First-principles data

1. tetragonal Mo2Al3 [I4/mmm, No. 139]: LDA average DOS within approximately ±0.2 eV of the Fermi level 0.523 states/eV per atom